First-principles data

We ran SevenNet-0 (machine-learned potential) on PtPd₇Si₄ in Pmm2, orthorhombic and found that its enthalpy of formation is -0.62 eV per atom. When Zn₃S₂Se in C222, orthorhombic is calculated with MACE-MPA-0+D3(BJ) (machine-learned potential), the enthalpy of formation is -0.63 eV per atom. When Si2CGe in P-4m2 is calculated with PBE, the enthalpy of formation is 0.34 eV per atom. When Ba2SrMn3O7 in Pmmm is calculated with PBE+U, the enthalpy of formation is -2.52 eV per atom. We ran r²SCAN on NbSi4C5 in P3m1 and found that its enthalpy of formation is -0.16 eV per atom. When SrMg₃Ni₂O₆ in Cm, monoclinic is calculated with PBE+U, the enthalpy of formation is -2.33 eV per atom. We ran PW91 on SnSiO₄ in C2, monoclinic (remark: doubtful: it includes the strain energy of another functional's geometry) and found that its enthalpy of formation is -2.03 eV per atom. When Sn₄S₂TeSe in Pm, monoclinic is calculated with SevenNet-l3i5 (machine-learned potential) (remark: doubtful: it includes the strain energy of another functional's geometry), the enthalpy of formation is -0.37 eV per atom. We ran rSCAN on Sn₂ZrTiO₆ in R3m, rhombohedral (remark: doubtful: it includes the strain energy of another functional's geometry) and found that its enthalpy of formation is -2.60 eV per atom. We ran r²SCAN on zirconium monocarbide in P6₃mc, hexagonal and found that its enthalpy of formation is -0.50 eV per atom. When ZrC (fcc metal sublattice, Fm-3m) is measured, the formation enthalpy is -197 kJ/mol (298 K). When Pb2F3Cl in R3m is calculated with PBE, the enthalpy of formation is -2.06 eV per atom. When Na₃ErV₂O₈ in P2₁/c, monoclinic is calculated with PBE+U, the enthalpy of formation is -2.70 eV per atom. When CuInSe2 in R3m is calculated with PBEsol, the enthalpy of formation is -0.36 eV per atom. Measurements on CuInSe2 (I-42d) find a formation enthalpy of -200 kJ/mol. We ran PBE+D3 on Sn₃GeS₈ in P2/m, monoclinic and found that its enthalpy of formation is -0.36 eV per atom. When NaLiIn₂Se₄ in C222₁, orthorhombic is calculated with r²SCAN, the enthalpy of formation is -0.99 eV per atom. We ran SevenNet-l3i5 (machine-learned potential) on NbSi2C3 in Imm2 and found that its enthalpy of formation is -0.05 eV per atom.